Simulation summary

formula & case & method & remark & net Hirshfeld charge on the Ge atom [e] & Ge Hirshfeld spin population \\
\hline
gaseous Ge(NH2)(dmamp)⁻ & doublet, rearranged, anion of: amido(1-dimethylamino-2-methyl-2-propoxo)germanium & ωB97X-D3(BJ) & the ion is at best metastable & -0.20 & 0.79 \\
gaseous Ge(MeCp)2⁻ & doublet, rearranged, anion of: bis(methylcyclopentadienyl)germanium & ωB97X-D3(BJ) & - & -0.04 & 0.74 \\